A neutral zinc monovacancy (V<sub>Zn</sub>) (site 1 of 3) in ordered Mg<sub>1.5</sub>Zn<sub>1.5</sub>La (R3m, #160) (32-site supercell, all Δμ = 0 relative to the elemental phases) was studied in TM (remark: doubtful: it includes the strain energy of another functional's geometry), where its formation energy equals 0.72 eV.
Within vdW-DF-cx, a neutral tantalum antisite on the molybdenum site (Ta<sub>Mo</sub>) in TaMo<sub>2</sub> (I4/mmm, #139) (27-atom supercell, Ta-rich conditions) (remark: doubtful: it includes the strain energy of another functional's geometry) is found to have a formation energy of -0.21 eV.
Within HSE, a neutral gallium monovacancy (V<sub>Ga</sub>) (3-fold site) in Zr<sub>2</sub>Cu<sub>2</sub>Ga<sub>3</sub> (P2<sub>1</sub>/m, #11) (28-site supercell, all Δμ = 0 relative to the elemental phases) (remark: doubtful: it includes the strain energy of another functional's geometry) is found to have a formation energy of 2.19 eV.
Within optB88-vdW, a neutral titanium monovacancy (V<sub>Ti</sub>) (site 2 of 2) in TiMoSeTe<sub>3</sub> (P3m1, #156) (36-site supercell, all Δμ = 0 relative to the elemental phases) (remark: doubtful: it includes the strain energy of another functional's geometry) is found to have a formation energy of 2.84 eV.